Computed values

PbSiO4 (I41/amd)
functional: G0W0 with spin-orbit coupling
calculated band gap: 2.2 eV

AgBeGaTe3 (P212121)
functional: HSE06
calculated band gap: 2.0 eV

CaMgAl4O8 (P21/m)
functional: HSE06
calculated band gap: 7.1 eV

Ni12Sb3As2 (P2/m)
functional: HSE06
calculated band gap: 0.0 eV

VNb5O15 (P-1)
functional: r2SCAN
calculated band gap: 2.3 eV

VO2F·H2O (P2_1)
functional: HSE06
calculated band gap: 3.3 eV

CaBa7O8 (Fm-3m)
functional: HSE06
calculated band gap: 3.3 eV

Ni5Zn2SiB2 (P4/mbm)
functional: r2SCAN
calculated band gap: 0.0 eV